Simulation summary

rev-vdW-DF2 run on ordered W₀.₅Mo₀.₅Se₂ (Pmmn), nanosheet, 2-layer finished: ionization potential (IP) = 5.30 eV
DFT (PBEsol) run on Cd₂MnS₃ (Imm2) finished: magnetic moment = 0.83 μ_B/atom
DFT (PBEsol) run on Co₃Cu₂ (P3̄m1), Ru atom occupying a Co lattice site (site 2 of 3), 16.7% Ru doping finished: lattice constant a = 2.521 Å, length of lattice vector c = 20.22 Å, doped-site bond distance d_avg, averaged over the 12 nearest neighbours = 2.517 Å, relative change in volume per atom = 3.758 %
PBE+D3(BJ) run on ordered Sb₂Se₀.₅S₂.₅ (Cm) finished: average layer-to-layer distance = 9.120 Å
DFT (LDA) run on CuCrSe₂ (R3m), (112̄0) surface plane, thickness t = 5.5 Å finished: electronic density of states near the Fermi level (within about 0.2 eV) = 0.509 states/eV per atom, spin polarisation near the Fermi level = 89.10 %, max. atomic spin moment m_s = 2.970 Bohr magnetons
DFT (PBE) run on BaHg (Pm3̄m), (110) surface plane, thickness t = 11.6 Å (remark: doubtful: it includes the strain energy of another functional's geometry) finished: surface energy γ = 0.40 J/m2
PET-OMat-S+D3(BJ) (machine-learned potential) run on thortveitite (Sc₂Si₂O₇), (110) surface plane, thickness t = 5.1 Å finished: surface energy γ = 1.17 J/m2
DFT (LDA) run on In2GaAl3As6 (C2/m), neutral Al vacancy (site 2 of 2), 36-atom cell, from the pure elements finished: defect formation enthalpy ΔH_f = 1.40 eV
DFT (PBE) run on PbGeTi₂O₆ (I4mm) finished: direction-averaged hole mass m_h (harmonic mean) = 0.849 m₀, maximum phonon frequency at Γ (simulation cell) = 834.6 cm-1
vdW-DF-cx run on WMo (Cmmm), (100) surface, 9.5 Å film (remark: doubtful: it includes the strain energy of another functional's geometry) finished: surface energy γ = 4.20 J/m2
MACE-MPA-0 (machine-learned potential) run on Ni₃GeSi₂ (Pmmn) finished: bulk modulus B = 163 GPa
DFT (PBEsol) run on TiWN₂ (P6̄m2) finished: lattice constant a = 2.845 Å, length of lattice vector c = 5.571 Å